Simulation summary

| compound | space group | case | functional | remark | net magnetization [μB/atom] | experiment |
|---|---|---|---|---|---|---|
| CoLiCl3 | Cmc2_1 | spins ferromagnetic | r²SCAN+D3(BJ) | - | 0.60 | - |
| BaPr2Sc2O7 | I4/mmm | - | DFT (r2SCAN) | - | 0.33 | - |
| V2Sn3Se10 | P-3m1 | at 8 GPa | DFT-LDA | - | 0.14 | - |
| BaCrS2 | P4/nmm | spins up-up-down-down | DFT-LDA | - | 0.00 | - |
| MnK2Br4 | I4/mmm | - | hybrid DFT (HSE06) | not the ground state | 0.71 | - |
| Pb2TiMnLa | I-4m2 | - | optB88-vdW | not the ground state; doubtful | 0.43 | - |
| CrZrAs | Pnma | - | r²SCAN+rVV10 | - | 0.00 | - |
| PtNi | Pmma | at 9 GPa | PBEsol+SOC | - | 0.44 | PtNi (disordered, Fm-3m) at ambient pressure: saturation moment per atom = 0.25 μB (disordered, vibrating sample magnetometer) |
| Pd5Co | P-62m | spins parallel | TM | - | 0.66 | - |
| Ir2Ni | Cmmm | - | hybrid DFT (HSE06) | - | 0.66 | - |
| FeSi-type chromium monogermanide | - | +1.5% uniaxial strain along [111], other dimensions held | DFT (PBEsol) | - | 0.39 | - |
| PtCo6Ge4 | P3m1 | -3% biaxial strain in the (0001) plane | hybrid DFT (HSE06) | doubtful: the cell isn't fully relaxed | 0.73 | - |